{"formula": "SrHgAsH", "sg": "P3m1, No. 156", "xc": "HSE", "theoretical lowest direct band-gap energy E_dir [eV]": 0.899}
{"formula": "BaCaF2Br2", "sg": "P4mm", "xc": "PET-MAD-S 1.6 (machine-learned potential)", "frequency of the lowest Γ-point optical mode (negative values denote imaginary frequencies) [cm-1]": 76.62, "lattice thermal conductivity at 300 K, averaged over x, y and z [W/(m·K)]": 1.033, "lattice thermal conductivity perpendicular to the c axis at 300 K [W/(m·K)]": 1.277, "lattice thermal conductivity parallel to c (300 K) [W/(m·K)]": 0.543, "mean κ_lat of the monoisotopic crystal at T = 300 K [W/(m·K)]": 1.034}
{"formula": "ordered Zr₁.₅Hf₀.₅Cu", "sg": "P4/mmm, No. 123", "xc": "GGA-PBEsol", "bulk elastic modulus [GPa]": 118}
{"formula": "TiCoCuIn", "sg": "F4̄3m, No. 216", "xc": "RPA@r²SCAN", "enthalpy of formation [eV atom⁻¹]": -0.17}
{"formula": "MgCd₂S₂Te", "sg": "P3m1, No. 156", "xc": "GLLB-SC", "theoretical lowest direct band-gap energy E_dir [eV]": 0.979}
{"formula": "VRh₃", "sg": "P6₃/mmc, No. 194", "xc": "r²SCAN", "resistivity ρ at 300 K [μΩ cm]": 12.6}
{"formula": "RbAuClF₂", "sg": "C2/m, No. 12", "xc": "r²SCAN", "max. Γ phonon freq. (computed cell) [cm-1]": 584.5}
{"formula": "In4SeS3", "sg": "Cm", "xc": "r²SCAN+D3(BJ)", "unit cell dimension a [Å]": 16.64, "b [Å]": 3.916, "lattice parameter c [Å]": 6.776, "theoretical density [g/cc]": 4.815, "mean nearest-neighbour distance [Å]": 2.539, "β (conventional cell) [deg]": 97.77}